Simulation summary

1. NaCl-type stannous selenide, (110)-oriented surface, 14.7 Å slab: PBEsol avg. NN distance r_NN 2.862 Å, slab thickness between the outermost nuclei 12.37 Å, min. internuclear distance 2.808 Å
2. CrPd₃Au (space group No. 15), (001)-oriented surface, 9.0 Å slab: PBEsol (remark: not the ground state) avg. NN distance r_NN 2.696 Å, slab thickness between the outermost nuclei 6.942 Å, min. internuclear distance 2.662 Å
3. Pd₅Au₄Bi (space group No. 123), (110)-oriented surface, 9.5 Å slab: r2SCAN avg. NN distance r_NN 2.754 Å, slab thickness between the outermost nuclei 8.013 Å, min. internuclear distance 2.729 Å
4. TaSnSe₂ (space group No. 187), (112̄0)-oriented surface, 10.2 Å slab: r2SCAN avg. NN distance r_NN 2.646 Å, slab thickness between the outermost nuclei 9.056 Å, min. internuclear distance 2.447 Å
5. NiCu₂Al (space group No. 160), (112̄0)-oriented surface, 5.2 Å slab: r2SCAN avg. NN distance r_NN 2.388 Å, slab thickness between the outermost nuclei 4.224 Å, min. internuclear distance 2.306 Å
6. NiTa₂F₁₂ (space group No. 2), freestanding sheet, number of layers: 2: r2SCAN+rVV10 avg. NN distance r_NN 1.907 Å, distance between the outermost atomic planes 15.67 Å, mean layer spacing 8.279 Å
7. Ti₄CrN₅ (space group No. 139), (110)-oriented surface, 8.4 Å slab: r2SCAN (remark: not the ground state) avg. NN distance r_NN 2.021 Å, slab thickness between the outermost nuclei 6.671 Å, min. internuclear distance 1.946 Å
8. ordered FrBr₀.₈I₀.₂ (space group No. 71), (100)-oriented surface, 10.5 Å slab: HSE06 avg. NN distance r_NN 3.620 Å, slab thickness between the outermost nuclei 8.190 Å, min. internuclear distance 3.578 Å
9. Rb2CdF2Cl2, (100) film, about 9 Å thick (on the ordered crystal's own axes), with Zn for the outermost Cd: PBEsol avg. NN distance r_NN 2.400 Å, distance between the outermost atomic planes 7.089 Å, distance from a substituted site to the nearest host atom in the film 2.034 Å
10. Zr₄CSb₂As, thin film exposing the (112̄0) face, approx. thickness 7 Å, P instead of the outermost Sb: PBEsol avg. NN distance r_NN 2.488 Å, distance between the outermost atomic planes 6.231 Å, distance from a substituted site to the nearest host atom in the film 2.612 Å
11. MnGaSn (space group No. 139), (001)-oriented surface, 12.2 Å slab: PBEsol avg. NN distance r_NN 2.639 Å, slab thickness between the outermost nuclei 10.49 Å, min. internuclear distance 2.523 Å
12. MgPbSnS₃ (space group No. 156), (112̄0)-oriented surface, 4.0 Å slab: PBEsol avg. NN distance r_NN 2.541 Å, slab thickness between the outermost nuclei 2.171 Å, min. internuclear distance 2.468 Å
13. Ca₇Pd₂Au₂ (space group No. 44), (010)-oriented surface, 15.2 Å slab: r2SCAN avg. NN distance r_NN 2.926 Å, slab thickness between the outermost nuclei 13.91 Å, min. internuclear distance 2.794 Å
14. Pt₈PdCu₂ (space group No. 12), (100)-oriented surface, 13.4 Å slab: r2SCAN avg. NN distance r_NN 2.645 Å, slab thickness between the outermost nuclei 12.49 Å, min. internuclear distance 2.555 Å
15. TiWCu, thin film exposing the (100) face, about 8 Å thick, orientation given in the ordered crystal's axes, with nickel in place of the outermost copper: PBEsol avg. NN distance r_NN 2.525 Å, distance between the outermost atomic planes 6.072 Å, distance from a substituted site to the nearest host atom in the film 2.426 Å
16. Sc₃HfCu₂ (space group No. 99), (110)-oriented surface, 9.0 Å slab: PBEsol avg. NN distance r_NN 2.637 Å, slab thickness between the outermost nuclei 6.769 Å, min. internuclear distance 2.590 Å